Simulation summary

orthorhombic CdZnS2(010) surface in Pmc21, top layer S, then Zn, from the bulk band edges
functional: HSE06
E_vac − E_CBM: 4.23 eV

G-type La2Si2O7(10-2) surface, top layer La, then 2 O, from the bulk band edges
functional: r2SCAN
E_vac − E_CBM: -0.38 eV